First-principles data

r2SCAN meta-GGA run on In2Ni2Ca [C2/m, no. 12] finished: calculated Eg = 0.00 eV
HISS run on Mg2C3 [Pnnm], (001) surface, 9.3 Å film finished: calculated Eg = 1.95 eV
HSE06+D3(BJ) run on HfSeTe [C2/m], sheet, 2 layers finished: calculated Eg = 0.46 eV
HSE06 hybrid DFT run on (110) PtCoLa2Ge4 surface [Amm2, no. 38], 6.1 Å thick film finished: calculated Eg = 0.00 eV